r2SCAN run on intermetallic Pd4Ag (R-3m, No. 166) finished: shear modulus = 51 GPa, Young's modulus = 138 GPa